DFT results

LAK on r²SCAN geometries predicts that an O atom (neighbours Zn at 1.93 Å (which has 4 O), Ga at 1.94 Å (3 O), In at 2.23 Å (5 O), In at 2.27 Å (6 O); 3.09 Å from the defect) at an O vacancy holding one H (charge 0; as H on metal; the missing O was bonded to 2 Ga and 1 Zn; nearest metals Ga at 1.8 Å, Ga at 2.0 Å, Zn at 2.3 Å, In at 3.4 Å and In at 3.9 Å) in low-density a-InGaZnO4 (ρ = 5.24 g/cm³) (remark: not checked against measurements; a learned potential made the glass; it may ionize in a larger cell; this form is never the stable one in HSE06) has a ¹⁷O Fermi contact term of -45.5 MHz, a ¹⁷O hyperfine principal value (smallest in magnitude) of -38.9 MHz, an oxygen-17 principal hyperfine parameter A of intermediate magnitude of -39.0 MHz and a ¹⁷O HFC tensor principal value of greatest magnitude of -58.7 MHz.
r²SCAN+rVV10 gives the reaction Sc-O + H2O → Sc-OH + H-O of one molecule with one Sc-O bond in Sc2O3 (amorphous) (at one 2.04 Å bond picked as typical, with the attacked Sc bonded to 5 O, and the leaving O to 4 Sc at angles of 88°, 89° and 134° to the bond) (remark: this method missed its lab check on reaction energies; a learned potential made the glass; other bonds change too; the search is unsure in glasses with a metal; the molecule falls apart with no barrier; the attacked bond doesn't fully break) a ΔrE relative to the infinitely separated molecule and glass, negative if exoergic of 0.60 eV.
rev-vdW-DF2 gives Al(CH3)2Cl2(ads) → Al(CH3)Cl2(ads) + CH3(ads) on Al3Ti(110) with Al termination (remark: this method puts whole depositions too far uphill) a ΔrE for separately adsorbed species of -0.32 eV.
r²SCAN gives a Ga atom (neighbours O at 1.79, 1.85, 1.87 and 2.00 Å; nearest metal Ga at 2.91 Å; 3.93 Å from the defect) at an O vacancy (charge +1; the missing O was bonded to 3 Ga; nearest metals Ga at 1.7 Å, Ga at 1.9 Å, Ga at 2.6 Å, Zn at 3.4 Å and Ga at 3.4 Å) in amorphous In-Ga-Zn oxide (In:Ga:Zn = 1:4:1) (remark: a learned potential made the glass; this form is never the stable one in HSE06) a site-projected s spin magnetisation (PAW sphere) of -0.001 electrons, a p-electron spin moment of the atom within its PAW sphere of -0.002 electrons and a d spin density integrated over the atom's PAW sphere of 0.002 electrons.
PBE0-D3(BJ)//ωB97X-D3(BJ) gives PF3⁻ formation from IrH(PF3)4 by gas-phase DEA with loss of neutral IrH(PF3)3 (remark: not checked against measurements) a thermodynamic energy threshold E_thr at 0 K of 2.16 eV.
RPBE gives an individual Mo adatom on a one-atom-thick Pd overlayer lattice-matched to its Mo(110) substrate (remark: not checked against measurements; functionals disagree on its spin; the added element's arrangement is assumed) a hopping barrier along the easiest diffusion direction of 0.325 eV and an activation barrier for atomic exchange between the adatom and the surface layer of 0.614 eV.
a collision-limit estimate on r²SCAN-D4//PBE0-D3(BJ) predicts that the gas-phase reaction Ti(C5Me5)(OtBu)3 → Ti(C5Me5)(OtBu)2 + OtBu (remark: not checked against measurements) has a log₁₀ of the upper-bound high-pressure-limit rate coefficient in s⁻¹ at 200 °C of -19.1, a log₁₀ of the upper-bound high-pressure-limit rate coefficient in s⁻¹ at 300 °C of -12.1 and a log₁₀ of the upper-bound high-pressure-limit rate coefficient in s⁻¹ at 400 °C of -7.2.
r²SCAN with HSE06 band edges gives an interstitial magnesium atom in α-silicon nitride (space group P31c) (remark: a lower state may be missing; the host's gap may be too narrow) a trap level Et − Ev (0/2+) of 4.52 eV and a trap depth Ec − Et (0/2+) of 1.62 eV.
r²SCAN predicts that interstitial Ir in diamond cubic Si (space group Fd-3m) (in its lowest form at each charge) has a trap level Et − Ev (-/0) of 0.40 eV, a linear pressure coefficient of ε(0/-1) − E_VBM of -23 meV/GPa and a pressure coefficient of the energy separation from the (0/-1) level up to the CBM of 5 meV/GPa.
r²SCAN+rVV10 gives one triplet O2 molecule in amorphous SiO2 (at one cell's bottleneck, in a ring of 9 Si and 9 O atoms, centred 2.66 Å from the nearest atom of the undisturbed glass, closest contact O to O 2.73 Å) (remark: not checked against measurements; a learned potential made the glass; the search can miss sites where the gas takes an electron or reacts) a permeation energy barrier ΔE_perm (top of the easiest pathway through the glass, with the free gas as zero) of -0.10 eV, a diffusion activation energy ED (maximum along the most favourable pathway through the glass, measured from the most stable site) of 0.17 eV and a ΔE_ZPE for the barrier to permeation of 0.03 eV.
RPBE gives a Si DB (back bonds: 2 Ge, 1 Si) near the HfO2/SiO2/Si0.75Ge0.25(001) interface (Si0.75Ge0.25 pseudomorphic to Si) (0.6 Å into the Si0.75Ge0.25 from interface 4, the lower (001) face of Si0.75Ge0.25 against SiO2, total charge 0, reaction: Si• + HCl → Si-Cl + H) (remark: one path at one site in one model; the released atom ends up bonded, not free; not checked against measurements) an EIS − E(DB⁰) − E(HCl, gas) of 1.98 eV, a final-state energy, EFS, with the bare neutral dangling bond and HCl in the gas phase as the energy zero of 1.58 eV and a ΔE_rxn (separated reactants → separated products) of 2.09 eV.
r²SCAN+rVV10//rev-vdW-DF2 gives the reaction CuCl* + H* → Cu* + HCl* on Cu(111) (remark: the same calculation in rev-vdW-DF2 missed its lab check; only an estimate, as no saddle converged; the top lies below the separated reactants or products) a transition-state energy relative to the separately adsorbed reactants of 1.51 eV.
r²SCAN+rVV10 gives wurtzite GaN with Gd on 33.3% of the cation sites ((0001) film at +2% biaxial strain, one quasi-random Ga32Gd16N48 cell) a mass density of 6.845 g/cc, an effective polar optical phonon frequency in the plane normal to c of 450 1/cm and an effective polar phonon frequency along c of 371 1/cm.
transition-state theory on r²SCAN+rVV10 gives the reaction Ru(EtCp)2 → C14H17Ru* + H* (by C-H scission; Ru(EtCp)2 = bis(ethylcyclopentadienyl)ruthenium) at a full inhibitor layer of butanal (bound by butanal → C4H7O* + ½ H2; 6.1 per nm²) on Co (0001), bare (1.47 nm² cell, gas at 10 Pa) (remark: not checked against measurements; a structure isn't fully relaxed; from a constrained structure, not a true saddle; the inhibitors move aside, over an unknown barrier; with estimated vibrations) an Arrhenius activation energy of the reaction from the adsorbed state at 250 °C of 4.22 eV, a log10(A / s⁻¹) for the reaction from the adsorbed state at 250 °C of 13.1, a log10[k(250 °C)/s⁻¹] for the adsorbed precursor state reacting of -27.5 and a log10 of the reaction probability at 250 °C of -41.9.
r²SCAN predicts that the Σ11 (7 7 10)/(1 1 14)[1-10] asymmetric tilt grain boundary in bcc W has a site-to-nucleus distance of the largest interstitial site of 2.33 Å.
HSE06 on r²SCAN geometries predicts that an O atom (bonded to 2 In and 2 Zn; 2.90 Å from the defect) at an O vacancy (charge 0; the missing O was bonded to 1 In, 1 Ga and 2 Zn; nearest metals Ga at 1.7 Å, Zn at 1.7 Å, In at 1.8 Å, Zn at 2.3 Å and In at 3.4 Å) in amorphous indium gallium zinc oxide with an atomic ratio of In:Ga:Zn = 1:1:2 (remark: such values missed their lab check; a learned potential made the glass) has a C_Q(¹⁷O) of -2.58 MHz.